N vacancy near the heterointerface of Al0.25Ga0.75N grown pseudomorphically on GaN(0001), 1.0 Å into the Al0.25Ga0.75N from interface 1, the Ga face, (0001), of GaN against Al0.25Ga0.75N, at a site bonded to 4 Ga, Fermi level at the VBM of GaN, against N2 molecules by r2SCAN (remark: one site in one model; not checked against measurements) → ΔEf, charge state +3 1.93 eV, ΔEf, charge state +2 1.87 eV, ΔEf, charge state +1 1.78 eV, ΔEf, charge state 0 4.25 eV, ΔEf, charge state -1 6.88 eV
an O vacancy with added NH near the interface of amorphous HfO2 on amorphous In2O3, 1.0 Å into the amorphous HfO2 from interface 1 by HISS (remark: one site in one model; a lower structure may be missing; the passivant doesn't stay bonded at the defect; its depth differs with its charge; not checked against measurements) → NH binding energy referenced to the free radical (EF at the valence band edge EV of amorphous In2O3, positive if favorable) 6.25 eV, energy released on attaching a gas-phase NH radical with EF midway between the VBM and CBM of amorphous In2O3 3.29 eV
otherwise H-terminated Si(110), reaction P(SiH3)3(g) → P(SiH3)2* + SiH3* (dissociative adsorption) at two bonded surface atoms (bare Si and bare Si), 1.25 nm² cell by HSE06-D3(BJ)//r2SCAN+rVV10 with a ωB97M-V cluster correction (remark: not checked against measurements) → E_ads before reaction (negative = bound) -1.33 eV, reaction energy with the separated reactants as the zero of energy, to the product -2.33 eV
bare a-InGaZnO4, C atom (bonded to 3 H and C; 0.2 Å above the adsorbate-free surface's top heavy atom; one of 2 alike) of intact adsorbed InEt3, coverage 0.86 per nm² by HSE06 ΔSCF on r2SCAN+rVV10 geometries (remark: its lab check passed, but had no case like this; one small patch, and a learned potential made the glass; at best metastable, as a reacted form is lower) → C 1s BE (vs. E_vac of the adsorbate-free surface, one-point calibration to experiment) 290.20 eV